First-principles data

When the orthorhombic K2AuAgO4(0 1 0) surface in Amm2 (10.7 Å thick film) is calculated with HSEsol, the calculated E_g is 1.7 eV.
When monoclinic LaY2In3Se6 in C2/m is calculated with r²SCANh, the calculated E_g is 1.6 eV.
When the rhombohedral Cs4ZnAs2(11-20) surface in R-3m (6.2 Å thick film) is calculated with HSE06, the calculated E_g is 0.9 eV.
When hexagonal Sc6IrAs2 in P-62m is calculated with HSE12s, the calculated E_g is 0.0 eV.
We ran HSEsol on the orthorhombic PtAu(1 0 0) surface in Cmmm (9.7 Å thick film) and found that its calculated E_g is 0.0 eV. When bulk Au0.5Pt0.5 (alloy) is measured, the band gap is 0 eV (metallic, no gap).
When the tetragonal ScPd4Au3(1 0 0) surface in I4/mmm (10.2 Å thick film) is calculated with HSE06, the calculated E_g is 0.0 eV.
When the orthorhombic CrAsTe(1 0 0) surface in Pca2_1 (6.3 Å thick film) is calculated with HSE12, the calculated E_g is 0.9 eV.
We ran LDA on a slab model of the (100) surface of SrInAlTe4 (ca. 12 Å thick, in the ordered crystal's own setting, outermost Te sites occupied by Se) and found that its calculated E_g is 1.1 eV.
When cubic ordered Sr0.5Ca0.5Y2O4 in F-43m is calculated with LDA (VWN), the calculated E_g is 3.9 eV.
When the tetragonal strontium lanthanum gallate(1 0 0) surface in I4mm (5.8 Å thick film) is calculated with HSE12, the calculated E_g is 3.9 eV.
When the tetragonal CaMgLa2(1 1 0) surface in P4/mmm (8.5 Å thick film) is calculated with HSE06, the calculated E_g is 0.0 eV.
We ran HSE06 on the monoclinic Ru2Co3(1 0 0) surface in C2/m (10.9 Å thick film) and found that its calculated E_g is 0.0 eV.